Computed values

crystal  symmetry  case  functional  calculated band gap [eV]
CdPt  P4/mmm  -  HSE12  0.00
orthorhombic Nb₂VCu₂  Fmmm  -  HSE06  0.00
rhombohedral KInS₂  R3m  -  LDA  2.04
tetragonal InGa₂AlSb₄  P4̄2m  +2% isotropic strain within the (001) plane  CAM-B3LYP  2.52
rhombohedral InWN₃  R3c  lattice fixed to that of YWN₃  HSE06  2.17
orthorhombic MoPt₂  Immm  -1% [100] uniaxial strain  r2SCAN+rVV10  0.00
trigonal SnHf₃CGe₃  P3m1  -  HISS+SOC  0.00
Cs2SCl4IBr  I4mm  -  SOGGA  1.45
cubic Ba₂CaSeO₆  Fm3̄m  -  HSE06  4.48
tetragonal Ti₂Pt₂SnSi  P4̄m2  -  HSE12s  1.29
monoclinic MgCdZnTe₂Se  C2  -  HSE06  2.12
cubic CsO₄Br  F4̄3m  -  RS-DDH  8.32